First-principles data

DFT-r2SCAN predicts that KCaNb2O6F [Imma] has a m*_DOS (electrons) of 0.88 mₑ, an effective density of states in the conduction band at 300 K of 2.1e+19 cm^-3, a gap to the next-higher conduction band of 0.03 eV, an effective mass (holes) of 2.6 mₑ, a density of states effective mass of holes of 4.9 mₑ and a valence band effective density of states N_v at 300 K of 2.7e+20 cm^-3.
DFT-r2SCAN predicts that CsRbCl2F2 [I4mm] has a m*_DOS (electrons) of 3.1 mₑ, an effective density of states in the conduction band at 300 K of 1.3e+20 cm^-3, a gap to the next-higher conduction band of 2.61 eV, an effective mass (holes) of 5.1 mₑ, a density of states effective mass of holes of 16 mₑ and a valence band effective density of states N_v at 300 K of 1.7e+21 cm^-3.
DFT-r2SCAN gives FePSe [P2_1/c] a m*_DOS (electrons) of 5.9 mₑ, an effective density of states in the conduction band at 300 K of 3.6e+20 cm^-3, a gap to the next-higher conduction band of 0.00 eV, an effective mass (holes) of 3.6 mₑ, a density of states effective mass of holes of 12 mₑ and a valence band effective density of states N_v at 300 K of 1e+21 cm^-3.
r²SCAN+rVV10 predicts that C14H10O4S2 [C2/c] has a m*_DOS (electrons) of 5.4 mₑ, an effective density of states in the conduction band at 300 K of 3.2e+20 cm^-3, a gap to the next-higher conduction band of 0.00 eV, an effective mass (holes) of 2.7 mₑ, a density of states effective mass of holes of 5.2 mₑ and a valence band effective density of states N_v at 300 K of 3e+20 cm^-3.
r²SCAN+U gives Li2MnCl6 [P2_1/c] a m*_DOS (electrons) of 5.1 mₑ, an effective density of states in the conduction band at 300 K of 2.9e+20 cm^-3, a separation between the lowest conduction band and the next one of the same spin of 0.00 eV, an energy of the opposite-spin conduction band minimum above the CBM of 1.80 eV, an effective mass (holes) of 13 mₑ and a density of states effective mass of holes of 12 mₑ.
DFT-r2SCAN predicts that Rb3LiCd2H8 [P-3m1] has a m*_DOS (electrons) of 0.87 mₑ, an effective density of states in the conduction band at 300 K of 2e+19 cm^-3, a gap to the next-higher conduction band of 0.90 eV, an effective mass (holes) of 1.7 mₑ, a density of states effective mass of holes of 4.8 mₑ and a valence band effective density of states N_v at 300 K of 2.6e+20 cm^-3.
r²SCAN+rVV10 predicts that UHSBr [R3m] has a m*_DOS (electrons) of 5.2 mₑ, an effective density of states in the conduction band at 300 K of 3e+20 cm^-3, a separation between the lowest conduction band and the next one of the same spin of 0.75 eV, an energy of the opposite-spin conduction band minimum above the CBM of 1.27 eV, an effective mass (holes) of 9.6 mₑ and a density of states effective mass of holes of 11 mₑ.
r²SCAN+U gives Li2VOF4 [Cc] a m*_DOS (electrons) of 8.0 mₑ, an effective density of states in the conduction band at 300 K of 5.7e+20 cm^-3, a separation between the lowest conduction band and the next one of the same spin of 0.01 eV, an energy of the opposite-spin conduction band minimum above the CBM of 0.81 eV, a density of states effective mass of holes of 23 mₑ and a valence band effective density of states N_v at 300 K of 2.8e+21 cm^-3.